Simulation summary

MACE-MPA-0 (machine-learned potential) run on orthorhombic Ti₅C₄N in Immm finished: min. optical phonon freq. at Γ (imag. as negative) = 188.5 1/cm
rVV10 run on phenanthrene (C₁₄H₁₀), at 3 GPa (remark: doubtful: the cell isn't fully relaxed) finished: min. optical phonon freq. at Γ (imag. as negative) = 48.43 1/cm